Relaxed structures from a DFT study of the reaction O-H* + SiH2(NEt2)2 → O-SiH2(NEt2)* + HNEt2 (first ligand exchange) on chlorinated α-Al2O3(0001), with 5.1 terminal Cl and 5.1 bridging OH per nm²

They can include metastable forms and reference structures, such as a clean host or a free molecule. Learned potentials proposed many of the starting structures, and made any amorphous part.

A slab (Al56C4Cl14H25NO84Si), relaxed in r2SCAN+rVV10 with the first 49 atoms held:
185
Lattice="12.5758 0 0 -6.2879 10.891 0 0 0 32.5" pbc="T T F"
Cl 7.958 1.451 6
Cl 3.473 2.996 6
Cl -1.035 4.543 6
Cl 7.07 6.114 6
Cl 2.557 7.667 6
Cl -1.926 9.218 6
Cl 6.163 10.778 6.001
H 1.761 1.189 7.833
H 9.84 2.75 7.829
H 5.354 4.301 7.833
H 0.86 5.86 7.831
H -3.632 7.416 7.831
H 4.453 8.972 7.831
H -0.038 10.528 7.832
Al 7.937 1.525 8.087
Al 3.446 3.079 8.087
Al -1.046 4.635 8.087
Al 7.04 6.192 8.087
Al 2.547 7.748 8.087
Al -1.944 9.303 8.087
Al 6.141 10.86 8.087
O 1.212 1.088 8.631
O 9.296 2.645 8.631
O 4.805 4.2 8.631
O 0.312 5.756 8.629
O -4.177 7.312 8.631
O 3.905 8.868 8.629
O -0.585 10.424 8.63
O 10.987 0.624 8.8
O 3.785 1.535 8.829
O 6.496 2.179 8.801
O -0.706 3.09 8.828
O 2.005 3.735 8.8
O 7.377 4.646 8.828
O -2.487 5.291 8.801
O 2.886 6.202 8.827
O 5.598 6.847 8.8
O -1.605 7.758 8.828
O 1.106 8.403 8.801
O 6.479 9.314 8.828
O -3.385 9.959 8.801
O 1.988 10.87 8.827
Al 5.338 1.126 9.641
Al 0.847 2.682 9.64
Al 8.931 4.238 9.641
Al 4.44 5.794 9.639
Al -0.051 7.349 9.64
Al -4.543 8.906 9.641
Al 3.542 10.462 9.64
Al 2.735 0.522 9.982
Al 10.819 2.081 9.989
Al 6.328 3.63 9.983
Al 1.836 5.187 9.991
Al -2.65 6.741 9.99
Al 5.425 8.301 9.981
Al 0.939 9.854 9.987
O 4.309 0.074 10.872
O 6.748 0.542 10.906
O 9.609 0.966 10.919
O -0.187 1.643 10.881
O 2.252 2.102 10.907
O 5.122 2.519 10.914
O 7.904 3.193 10.874
O 10.345 3.67 10.932
O 0.627 4.081 10.94
O 3.412 4.742 10.876
O 5.847 5.212 10.906
O 8.716 5.634 10.931
O -1.078 6.295 10.898
O 1.355 6.762 10.921
O 4.22 7.187 10.917
O 6.999 7.859 10.871
O -3.137 8.324 10.908
O -0.272 8.737 10.926
O 2.512 9.412 10.876
O 4.948 9.886 10.908
O -4.765 10.302 10.918
Al 12.557 0.013 11.731
Al 8.072 1.562 11.729
Al 3.584 3.107 11.728
Al 7.164 6.226 11.725
Al 2.684 7.78 11.736
Al -1.81 9.337 11.727
Al -0.906 4.669 11.785
Al 5.418 1.017 12.238
Al 4.508 5.687 12.241
Al -4.487 8.822 12.223
Al 3.611 10.367 12.244
Al 0.915 2.596 12.252
Al 9.005 4.146 12.252
Al 0.021 7.247 12.263
O 3.878 1.616 13.031
O 6.556 9.41 13.039
O 8.358 0.06 13.054
O 11.224 0.5 13.066
O 1.086 0.957 13.09
O 6.734 2.034 13.051
O 9.175 2.511 13.087
O -0.618 3.2 13.09
O 2.253 3.598 13.065
O 4.693 4.056 13.097
O 7.461 4.743 13.052
O -2.243 5.184 13.125
O 2.979 6.286 13.055
O 5.827 6.707 13.06
O 8.238 7.194 13.082
O -1.54 7.824 13.062
O 1.351 8.261 13.07
O 3.788 8.73 13.09
O -3.147 9.81 13.053
O -0.708 10.275 13.096
O 0.186 5.631 13.178
Al -2.81 6.764 13.949
Al 2.669 0.502 13.963
Al 10.737 2.086 14.005
Al 6.266 3.61 14.002
Al 1.79 5.167 14.024
Al 5.357 8.296 13.984
Al 0.868 9.832 14.016
Al 8.136 1.455 14.32
Al 3.668 3.005 14.319
Al 7.212 6.129 14.328
Al 2.77 7.689 14.334
Al -1.743 9.226 14.327
Al -6.234 10.803 14.323
Al -0.806 4.598 14.449
O 9.686 1.056 15.137
O 2.528 1.929 15.138
O 5.208 2.588 15.149
O 8.786 5.752 15.144
O -0.208 8.78 15.112
O -4.67 10.377 15.114
O 6.982 0.403 15.18
O -2.03 3.54 15.187
O 0.764 4.078 15.184
O 6.08 5.073 15.184
O 1.64 6.62 15.182
O 4.322 7.271 15.151
O -2.895 8.168 15.186
O 5.188 9.746 15.16
O 7.763 3.064 15.269
O 6.869 7.726 15.331
O -2.099 10.812 15.339
O -0.303 1.483 15.387
O 3.299 4.59 15.351
O 2.402 9.272 15.365
Al 5.539 1.047 15.899
Al 1.111 2.527 15.921
Al 9.102 4.212 15.884
Al 4.64 5.726 15.9
Al -4.352 8.843 15.873
Al 3.748 10.406 15.879
O -0.925 5.965 15.983
Al 0.259 7.336 15.966
H 7.275 2.964 16.108
H 2.752 4.477 16.148
H 6.303 7.652 16.12
H -2.668 10.743 16.125
H 11.746 1.319 16.191
H 1.919 9.068 16.216
H -0.907 3.743 17.361
Si -0.57 5.169 17.491
H 0.902 5.335 17.566
Cl 0.94 8.193 17.818
Cl 8.585 4.018 17.918
H -2.051 7.573 17.929
Cl -4.593 9.07 17.941
Cl 5.446 1.071 17.989
Cl 1.425 2.34 17.995
Cl 4.592 5.794 17.99
Cl 3.943 10.651 17.953
N -1.412 5.799 18.802
H -3.255 6.766 18.912
C -2.19 7.028 18.868
H -1.588 3.868 19.609
C -1.506 4.903 19.963
C -1.846 7.936 20.039
H -0.791 8.21 20.033
H -2.44 8.849 19.981
H 0.605 4.742 20.416
H -2.45 5.116 20.475
C -0.326 5.01 20.921
H -2.074 7.455 20.991
H -0.216 6.021 21.31
H -0.457 4.325 21.761

A slab (Al56C4Cl14H25NO84Si), relaxed in r2SCAN+rVV10 with the first 49 atoms held:
185
Lattice="12.5758 0 0 -6.2879 10.891 0 0 0 32.5" pbc="T T F"
Cl 7.958 1.451 6
Cl 3.473 2.996 6
Cl -1.035 4.543 6
Cl 7.07 6.114 6
Cl 2.557 7.667 6
Cl -1.926 9.218 6
Cl 6.163 10.778 6.001
H 1.761 1.189 7.833
H 9.84 2.75 7.829
H 5.354 4.301 7.833
H 0.86 5.86 7.831
H -3.632 7.416 7.831
H 4.453 8.972 7.831
H -0.038 10.528 7.832
Al 7.937 1.525 8.087
Al 3.446 3.079 8.087
Al -1.046 4.635 8.087
Al 7.04 6.192 8.087
Al 2.547 7.748 8.087
Al -1.944 9.303 8.087
Al 6.141 10.86 8.087
O 1.212 1.088 8.631
O 9.296 2.645 8.631
O 4.805 4.2 8.631
O 0.312 5.756 8.629
O -4.177 7.312 8.631
O 3.905 8.868 8.629
O -0.585 10.424 8.63
O 10.987 0.624 8.8
O 3.785 1.535 8.829
O 6.496 2.179 8.801
O -0.706 3.09 8.828
O 2.005 3.735 8.8
O 7.377 4.646 8.828
O -2.487 5.291 8.801
O 2.886 6.202 8.827
O 5.598 6.847 8.8
O -1.605 7.758 8.828
O 1.106 8.403 8.801
O 6.479 9.314 8.828
O -3.385 9.959 8.801
O 1.988 10.87 8.827
Al 5.338 1.126 9.641
Al 0.847 2.682 9.64
Al 8.931 4.238 9.641
Al 4.44 5.794 9.639
Al -0.051 7.349 9.64
Al -4.543 8.906 9.641
Al 3.542 10.462 9.64
Al 2.735 0.521 9.983
Al 10.819 2.082 9.99
Al 6.327 3.63 9.982
Al 1.836 5.187 9.99
Al -2.649 6.74 9.99
Al 5.426 8.301 9.981
Al 0.939 9.854 9.986
O 4.308 0.072 10.875
O 6.746 0.539 10.903
O 9.609 0.966 10.918
O -0.188 1.644 10.886
O 2.251 2.101 10.908
O 5.119 2.518 10.912
O 7.904 3.193 10.87
O 10.347 3.671 10.934
O 0.625 4.079 10.941
O 3.41 4.742 10.876
O 5.844 5.212 10.902
O 8.718 5.635 10.93
O -1.08 6.297 10.899
O 1.355 6.764 10.92
O 4.219 7.188 10.914
O 7 7.858 10.872
O -3.135 8.323 10.91
O -0.272 8.736 10.928
O 2.512 9.413 10.876
O 4.95 9.887 10.909
O -4.764 10.302 10.92
Al 12.559 0.012 11.733
Al 8.07 1.563 11.722
Al 3.583 3.107 11.726
Al 7.164 6.223 11.722
Al 2.684 7.782 11.732
Al -1.81 9.335 11.733
Al -0.906 4.673 11.786
Al 5.414 1.013 12.237
Al 4.508 5.687 12.237
Al -4.484 8.818 12.225
Al 3.614 10.372 12.244
Al 0.912 2.595 12.255
Al 9.003 4.148 12.253
Al 0.021 7.251 12.264
O 3.875 1.614 13.035
O 6.731 2.03 13.037
O 7.451 4.746 13.034
O 6.562 9.413 13.041
O 8.36 0.064 13.054
O 11.226 0.505 13.071
O 1.09 0.958 13.098
O 9.182 2.516 13.083
O -0.62 3.203 13.106
O 2.249 3.596 13.066
O 4.689 4.054 13.092
O -2.245 5.181 13.133
O 2.981 6.288 13.05
O 5.825 6.709 13.055
O 8.242 7.19 13.088
O -1.536 7.821 13.073
O 1.351 8.264 13.073
O 3.793 8.732 13.083
O -3.149 9.805 13.06
O -0.705 10.272 13.1
O 0.187 5.632 13.166
Al 2.672 0.499 13.976
Al 10.734 2.1 14.019
Al 6.264 3.607 13.995
Al 1.788 5.172 14.015
Al -2.811 6.749 13.971
Al 5.361 8.3 13.979
Al 0.874 9.84 14.025
Al 8.135 1.463 14.307
Al 3.664 3.003 14.317
Al 7.201 6.122 14.318
Al 2.778 7.696 14.325
Al -1.737 9.218 14.332
Al -6.232 10.809 14.325
Al -0.811 4.614 14.45
O 9.683 1.073 15.138
O 5.202 2.588 15.149
O 8.751 5.722 15.147
O -0.2 8.804 15.14
O -4.674 10.378 15.136
O 6.985 0.417 15.185
O 2.52 1.936 15.152
O 7.743 3.075 15.201
O -2.03 3.569 15.239
O 0.76 4.113 15.187
O 6.068 5.074 15.179
O 1.653 6.621 15.176
O 4.325 7.276 15.152
O -2.893 8.16 15.193
O 5.19 9.75 15.157
O 3.299 4.588 15.339
O 6.863 7.728 15.321
O 2.416 9.288 15.34
O -2.106 10.813 15.322
O -0.304 1.493 15.394
Al 5.533 1.048 15.897
Al 1.099 2.562 15.906
Al 9.061 4.188 15.95
Al 4.631 5.726 15.892
O -0.931 6.06 15.896
Al -4.354 8.832 15.867
Al 3.753 10.422 15.869
Al 0.3 7.361 15.975
H 7.291 2.938 16.061
H 2.759 4.461 16.138
H 6.291 7.656 16.105
H -2.655 10.738 16.122
H 11.752 1.324 16.203
H 1.968 9.056 16.211
H -2.835 5.461 17.255
Si -1.372 5.403 17.424
H -0.779 4.069 17.474
Cl 1.181 8.158 17.776
Cl 8.354 3.484 17.888
Cl 3.993 10.673 17.94
Cl 5.328 0.997 17.982
Cl 1.344 2.512 17.996
Cl 4.55 5.764 17.986
Cl -4.527 8.932 17.955
H -1.477 8.979 18.778
N -1.051 6.178 18.871
H 0.885 5.374 18.966
H -2.962 6.995 19.036
C -2.014 7.034 19.576
C 0.122 5.749 19.655
C -1.583 8.48 19.741
H 0.563 6.626 20.134
H -0.62 3.79 20.187
H -0.631 8.566 20.268
H -2.336 9.021 20.317
H -2.204 6.587 20.557
C -0.209 4.674 20.677
H 0.698 4.377 21.208
H -0.929 5.022 21.418

A slab (Al56C4Cl14H25NO84Si), relaxed in r2SCAN+rVV10 with the first 49 atoms held:
185
Lattice="12.5758 0 0 -6.2879 10.891 0 0 0 32.5" pbc="T T F"
Cl 7.958 1.451 6
Cl 3.473 2.996 6
Cl -1.035 4.543 6
Cl 7.07 6.114 6
Cl 2.557 7.667 6
Cl -1.926 9.218 6
Cl 6.163 10.778 6.001
H 1.761 1.189 7.833
H 9.84 2.75 7.829
H 5.354 4.301 7.833
H 0.86 5.86 7.831
H -3.632 7.416 7.831
H 4.453 8.972 7.831
H -0.038 10.528 7.832
Al 7.937 1.525 8.087
Al 3.446 3.079 8.087
Al -1.046 4.635 8.087
Al 7.04 6.192 8.087
Al 2.547 7.748 8.087
Al -1.944 9.303 8.087
Al 6.141 10.86 8.087
O 1.212 1.088 8.631
O 9.296 2.645 8.631
O 4.805 4.2 8.631
O 0.312 5.756 8.629
O -4.177 7.312 8.631
O 3.905 8.868 8.629
O -0.585 10.424 8.63
O 10.987 0.624 8.8
O 3.785 1.535 8.829
O 6.496 2.179 8.801
O -0.706 3.09 8.828
O 2.005 3.735 8.8
O 7.378 4.646 8.828
O -2.487 5.291 8.801
O 2.886 6.202 8.827
O 5.598 6.847 8.8
O -1.605 7.758 8.828
O 1.106 8.403 8.801
O 6.479 9.314 8.828
O -3.385 9.958 8.801
O 1.988 10.87 8.827
Al 5.338 1.126 9.641
Al 0.847 2.682 9.64
Al 8.931 4.238 9.641
Al 4.44 5.794 9.639
Al -0.051 7.35 9.64
Al -4.543 8.906 9.64
Al 3.542 10.462 9.64
Al 2.739 0.516 9.986
Al 10.814 2.078 9.984
Al 6.33 3.631 9.989
Al 1.831 5.193 9.981
Al -2.654 6.744 9.989
Al 5.427 8.298 9.981
Al 0.939 9.858 9.99
O 4.31 0.078 10.897
O 6.742 0.552 10.926
O 9.602 0.967 10.922
O -0.185 1.638 10.872
O 2.256 2.103 10.907
O 5.122 2.517 10.928
O 7.894 3.189 10.894
O 10.335 3.657 10.916
O 0.625 4.075 10.927
O 3.405 4.745 10.872
O 5.847 5.213 10.91
O 8.711 5.632 10.925
O -1.083 6.302 10.885
O 1.353 6.764 10.906
O 4.219 7.179 10.913
O 7.007 7.855 10.874
O -3.13 8.332 10.92
O -0.272 8.748 10.92
O 2.504 9.418 10.876
O 4.946 9.884 10.889
O -4.756 10.303 10.918
Al 3.58 3.116 11.692
Al -0.919 4.671 11.748
Al 7.174 6.224 11.735
Al 2.679 7.78 11.744
Al 6.264 10.89 11.707
Al 8.069 1.557 11.752
Al -1.792 9.333 11.751
Al 0.899 2.596 12.233
Al 4.505 5.711 12.236
Al 0.018 7.25 12.248
Al -4.462 8.808 12.236
Al 3.59 10.366 12.24
Al 5.414 1.015 12.284
Al 9 4.143 12.257
O 11.214 0.489 13.038
O 1.332 8.248 13.049
O 3.797 8.718 13.024
O 6.572 9.411 13.016
O 8.335 0.094 13.067
O 1.089 0.974 13.08
O 3.855 1.622 13.081
O 6.709 2.037 13.137
O 9.167 2.511 13.118
O -0.626 3.187 13.062
O 2.232 3.598 13.073
O 4.686 4.069 13.08
O 7.459 4.736 13.07
O -2.25 5.162 13.074
O 0.194 5.616 13.116
O 2.973 6.295 13.059
O 5.844 6.712 13.062
O 8.281 7.189 13.111
O -1.518 7.866 13.059
O -3.132 9.842 13.084
O -0.679 10.304 13.164
Al 5.34 8.305 13.936
Al 2.62 0.505 13.954
Al 10.746 2.054 14.021
Al 6.235 3.621 14.027
Al 1.765 5.215 14.019
Al -2.709 6.752 14.012
Al 0.944 9.785 14.085
Al 3.607 3.09 14.243
Al 7.249 6.141 14.338
Al 6.316 10.803 14.289
Al 8.141 1.465 14.353
Al -0.826 4.567 14.354
Al 2.74 7.752 14.365
Al -1.714 9.291 14.358
O 4.319 7.299 15.118
O 5.193 9.728 15.11
O -4.705 10.41 15.111
O 9.691 1.024 15.183
O 5.082 2.675 15.221
O -2.007 3.526 15.183
O 0.741 4.134 15.189
O 6.087 5.085 15.186
O 8.798 5.736 15.161
O 1.606 6.637 15.198
O -2.895 8.227 15.18
O -0.212 8.821 15.176
O 2.366 9.297 15.206
O 7.002 0.433 15.324
O -0.305 1.491 15.256
O 2.558 1.956 15.259
O 3.279 4.664 15.308
O -1.187 6.176 15.341
O 7.759 3.064 15.362
O 6.893 7.726 15.386
O -2.116 10.822 15.633
Al 3.69 10.269 15.827
Al 9.133 4.19 15.887
Al 4.641 5.772 15.858
Al 0.193 7.312 15.924
Al -4.356 8.876 15.852
Al 1.005 2.608 16.009
H 11.757 1.363 16.082
H 7.159 2.94 16.115
H 2.777 4.482 16.124
H 6.266 7.673 16.128
H -1.692 6.053 16.164
Al 4.289 1.644 16.377
H -2.515 10.297 16.353
Si 6.98 0.204 16.946
H 0.403 9.725 17.335
H 8.218 0.764 17.503
H 5.99 3.309 17.513
N 5.678 1.207 17.744
Cl 3.098 2.815 17.833
Cl -0.025 2.486 17.889
Cl 4.74 5.979 17.949
Cl -4.161 9.167 17.939
Cl 4.046 10.129 17.922
Cl 9.177 4.369 17.985
Cl -0.046 7.139 18.016
H 7.357 2.443 18.23
C 6.271 2.536 18.24
H -1.729 10.438 18.449
C 5.123 0.375 18.888
H 4.405 1.003 19.413
H 0.376 9.822 19.451
C 5.869 3.058 19.609
H 4.806 3.26 19.693
H 6.392 4.007 19.73
C -0.124 10.703 19.85
H 6.926 0.543 20.116
H 6.181 2.405 20.42
H -0.627 10.401 20.77

A slab (Al56C4Cl14H25NO84Si), relaxed in r2SCAN+rVV10 with the first 49 atoms held:
185
Lattice="12.5758 0 0 -6.2879 10.891 0 0 0 32.5" pbc="T T F"
Cl 7.958 1.451 6
Cl 3.473 2.996 6
Cl -1.035 4.543 6
Cl 7.07 6.114 6
Cl 2.557 7.667 6
Cl -1.926 9.218 6
Cl 6.163 10.778 6.001
H 1.761 1.189 7.833
H 9.84 2.75 7.829
H 5.354 4.301 7.833
H 0.86 5.86 7.831
H -3.632 7.416 7.831
H 4.453 8.972 7.831
H -0.038 10.528 7.832
Al 7.937 1.525 8.087
Al 3.446 3.079 8.087
Al -1.046 4.635 8.087
Al 7.04 6.192 8.087
Al 2.547 7.748 8.087
Al -1.944 9.303 8.087
Al 6.141 10.86 8.087
O 1.212 1.088 8.631
O 9.296 2.645 8.631
O 4.805 4.2 8.631
O 0.312 5.756 8.629
O -4.177 7.312 8.631
O 3.905 8.868 8.629
O -0.585 10.424 8.63
O 10.987 0.624 8.8
O 3.785 1.535 8.829
O 6.496 2.179 8.801
O -0.706 3.09 8.828
O 2.005 3.735 8.8
O 7.377 4.646 8.828
O -2.487 5.291 8.801
O 2.886 6.202 8.827
O 5.598 6.847 8.8
O -1.605 7.758 8.828
O 1.106 8.403 8.801
O 6.479 9.314 8.828
O -3.385 9.959 8.801
O 1.988 10.87 8.827
Al 5.338 1.126 9.641
Al 0.847 2.682 9.64
Al 8.931 4.238 9.641
Al 4.44 5.794 9.639
Al -0.051 7.349 9.64
Al -4.543 8.906 9.641
Al 3.542 10.462 9.64
Al 2.734 0.522 9.983
Al 10.819 2.083 9.992
Al 6.326 3.63 9.981
Al 1.835 5.186 9.992
Al -2.648 6.74 9.99
Al 5.426 8.302 9.981
Al 0.939 9.853 9.985
O 4.308 0.072 10.873
O 6.747 0.538 10.9
O 9.611 0.966 10.919
O -0.189 1.645 10.89
O 2.249 2.101 10.908
O 5.119 2.518 10.91
O 7.906 3.192 10.869
O 10.349 3.672 10.938
O 0.623 4.079 10.947
O 3.41 4.741 10.875
O 5.844 5.213 10.9
O 8.719 5.635 10.928
O -1.08 6.295 10.902
O 1.354 6.763 10.92
O 4.219 7.189 10.914
O 6.999 7.86 10.87
O -3.136 8.324 10.907
O -0.271 8.736 10.926
O 2.513 9.413 10.875
O 4.951 9.888 10.912
O -4.765 10.302 10.92
Al 12.56 0.013 11.739
Al 8.07 1.562 11.72
Al 3.582 3.105 11.726
Al 7.165 6.224 11.718
Al 2.685 7.782 11.73
Al -1.81 9.334 11.728
Al -0.906 4.673 11.803
Al 5.414 1.013 12.233
Al 4.508 5.686 12.237
Al -4.486 8.821 12.223
Al 3.617 10.373 12.246
Al 0.908 2.596 12.259
Al 9.004 4.146 12.252
Al 0.021 7.249 12.261
O 3.877 1.614 13.03
O 6.733 2.026 13.03
O 7.45 4.748 13.025
O 2.981 6.286 13.048
O 6.562 9.414 13.047
O 8.363 0.062 13.054
O 11.227 0.505 13.081
O 1.089 0.956 13.101
O 9.187 2.515 13.083
O -0.623 3.204 13.122
O 2.248 3.598 13.067
O 4.69 4.053 13.089
O -2.248 5.175 13.143
O 5.824 6.712 13.053
O 8.239 7.192 13.078
O -1.537 7.824 13.064
O 1.353 8.265 13.071
O 3.795 8.733 13.088
O -3.149 9.807 13.056
O -0.705 10.272 13.094
O 0.177 5.637 13.177
Al 2.675 0.496 13.974
Al 10.734 2.103 14.026
Al 6.269 3.605 13.987
Al 1.784 5.167 14.013
Al -2.814 6.754 13.954
Al 5.362 8.3 13.986
Al 0.873 9.841 14.016
Al 8.137 1.461 14.304
Al 3.672 3.003 14.316
Al 7.199 6.124 14.31
Al 2.782 7.691 14.32
Al -1.736 9.22 14.325
Al -6.228 10.809 14.334
Al -0.825 4.622 14.495
O 9.685 1.071 15.143
O 2.522 1.932 15.134
O 5.21 2.584 15.145
O 8.752 5.731 15.132
O 4.325 7.272 15.149
O -0.196 8.803 15.13
O -4.671 10.373 15.144
O 6.989 0.414 15.183
O 7.752 3.076 15.171
O 0.754 4.124 15.189
O 6.069 5.072 15.167
O 1.658 6.615 15.168
O -2.895 8.159 15.176
O 5.191 9.751 15.168
O -2.027 3.558 15.285
O 6.864 7.727 15.325
O -2.102 10.811 15.315
O -0.286 1.493 15.419
O 3.302 4.58 15.352
O 2.416 9.279 15.352
Al 5.538 1.047 15.898
Al 1.117 2.578 15.896
Al 9.051 4.205 15.945
Al 4.636 5.721 15.892
O -0.97 6.071 15.911
Al 0.3 7.348 15.94
Al -4.346 8.826 15.873
Al 3.75 10.419 15.873
H 7.293 2.964 16.036
H 6.301 7.638 16.113
H -2.642 10.73 16.121
H 11.759 1.327 16.219
H 2.775 4.436 16.16
H 1.954 9.058 16.21
H -2.924 5.391 17.282
Si -1.653 6.083 17.503
Cl 8.106 3.602 17.834
H -1.783 7.525 17.755
Cl 1.117 8.09 17.792
Cl 1.54 2.663 17.949
Cl 5.313 0.968 17.98
Cl 4.607 5.791 17.986
Cl -4.441 8.865 17.97
Cl 3.956 10.669 17.951
H -1.774 3.458 18.307
N -1.016 5.327 18.862
C -1.326 3.925 19.188
H 1.693 5.644 19.318
H -0.399 3.384 19.371
H -0.334 7.121 19.682
C -0.339 6.063 19.941
C 1.075 5.581 20.214
H 9.442 4.411 20.285
H 9.974 2.735 20.432
C 10.317 3.769 20.379
H 1.09 4.549 20.566
H -0.947 5.973 20.845
H 1.534 6.201 20.986
H -1.756 3.997 21.319
